DFT results

PET-OMat-S (machine-learned potential) gives orthorhombic ZnSiO3 in Ibam, orthorhombic (uniaxial [100] strain of +0.75%) an E_strained − E_unstrained of 0.114 meV per atom and a σ_uniaxial (tensile > 0) of 0.350 GPa. vdW-DF2 gives orthorhombic Zn2MgO3 in Imm2, orthorhombic (uniaxial [001] strain of +2.4%, laterally clamped) an E_strained − E_unstrained of 3.039 meV per atom and a σ_uniaxial (tensile > 0) of 3.103 GPa. PET-MAD-S 1.6 (machine-learned potential) predicts that monoclinic Zn3CdO4 in Pm, monoclinic (+3% equibiaxial strain in (001)) has an E_strained − E_unstrained of 11.03 meV per atom and an average in-plane normal stress (+ tensile, − compressive) of 4.650 GPa. Tersoff (force field) gives monoclinic GeSi3 in C2/m, monoclinic (uniaxial [100] strain of +1.5%) an E_strained − E_unstrained of 2.309 meV per atom and a σ_uniaxial (tensile > 0) of 2.384 GPa. MACE-MPA-0 (machine-learned potential) predicts that orthorhombic CoRu5Mo2 in Amm2, orthorhombic (+2% equibiaxial strain in (010)) has an E_strained − E_unstrained of 18.68 meV per atom and an average in-plane normal stress (+ tensile, − compressive) of 10.33 GPa. PET-MAD-S 1.6 (machine-learned potential) predicts that Pb5CdTe6 in C2/m (-1% uniaxial strain along [100]) has an E_strained − E_unstrained of 0.394 meV per atom and a σ_uniaxial (tensile > 0) of -0.372 GPa. DFT-PBE predicts that orthorhombic ZnMgGeO4 in I212121, orthorhombic (uniaxial [010] strain of +1.2%) has an E_strained − E_unstrained of 0.274 meV per atom and a σ_uniaxial (tensile > 0) of 0.667 GPa. DFT-PBEsol gives monoclinic V3Ga3N8 in Pm, monoclinic (uniaxial [001] strain of +1.5%) an E_strained − E_unstrained of 0.762 meV per atom and a σ_uniaxial (tensile > 0) of 1.482 GPa.